DFT results

DFT (LDA) gives AgIn2N [P4/mmm] (remark: doubtful: it includes the strain energy of another functional's geometry) a heat of formation of 0.7 eV atom⁻¹.